Computed values

At the QSGW with the vertex level, Zn3BeS4 (R3m, no. 160) shows an Eg (QSGW with vertex corrections) of 4.51 eV and a minimum direct band gap from QSGW with vertex corrections of 4.51 eV.
According to QSGW with the vertex, Cu2SiTe3 (Cc, no. 9) has an Eg (QSGW with vertex corrections) of 0.99 eV and a minimum direct band gap from QSGW with vertex corrections of 1.07 eV.
At the QSGW with the vertex level, ordered Mg0.25Cd0.75S (P-43m, no. 215) shows an Eg (QSGW with vertex corrections) of 3.27 eV and a minimum direct band gap from QSGW with vertex corrections of 3.27 eV.
According to QSGW with the vertex, CuAu-ordered InGaP2 (P-4m2) has an Eg (QSGW with vertex corrections) of 1.87 eV and a minimum direct band gap from QSGW with vertex corrections of 1.87 eV. When Ga0.5In0.5P (alloy, F-43m) is measured, the band gap is 1.85 eV (direct). When InGaP2 (phase not stated) is measured, the band gap is 1.83 eV (p-type).